According to harmonic transition-state theory on RPBE//rev-vdW-DF2, the reaction SiCl2* → SiCl* + Cl* on Si-terminated HfSi(210) (axes b < c < a) has a log10(k_f/s⁻¹) at 200 °C of 11.7, a log10(k_f/s⁻¹) at 300 °C of 11.9, a log10(k_f/s⁻¹) at 400 °C of 12.0, a log10(k_rev/s⁻¹) at 300 °C, per site at unit coverages of 8.1 and a common logarithm of the reaction probability per molecule striking the surface from the gas at 300 °C of 0.0.

According to r²SCAN+rVV10, the ligand transfer F* + BCl3 → Cl* + BFCl2, which hands Cl to the added Zn atom (originally bonded to 5 F) on (110) ZnF2 with one additional ZnF2 unit (1.65 nm² cell) (remark: this method missed its lab check on barriers; the product has a lower form) has a max_(i<j) (E_j − E_i) along the reaction path, including desorption of 0.98 eV.